DFT results

Task: estimate the DFT-PBEsol result for FeMnNi4 (Pmmm).
Answer: D_calc 9.053 g/cm³, mean distance to the closest neighbouring atom 2.456 angstrom, cell length a 2.465 angstrom, b 3.454 angstrom, unit-cell edge length c 7.445 angstrom and mean bond length between the Mn site and its 12 nearest neighbours 2.458 angstrom